DFT results

- Hf3Fe in Pnma: MACE-MPA-0 (machine-learned potential) θD^el 213.2 K
- LiZnBN2 in I-4m2: AM05+U θD^el 453.8 K